Simulation summary

[PBEsol on r2SCAN+rVV10 geometries] a free film of brookite (Pbca) TiO2, with water at a chemical potential of -1.5 eV from a free molecule's energy at 0 K, from bulk and surface energies alone (remark: the same calculation in r2SCAN+rVV10 missed its lab check; probably wrong, as the bulk phases come out in the wrong order): thickness above which it is more stable than the rutile (P42/mnm) phase (at that phase's density) = 2.3 nm